[HSE06 + spin-orbit coupling] CaGa2P2 (P63/mmc), electrons: Seebeck coefficient (1e+18 cm⁻³ doping, 900 K) = -403 uV/K, Seebeck coefficient (1e+19 cm⁻³ doping, 900 K) = -484 uV/K, Seebeck coefficient (1e+20 cm⁻³ doping, 900 K) = -294 uV/K, Seebeck coefficient (1e+21 cm⁻³ doping, 900 K) = -120 uV/K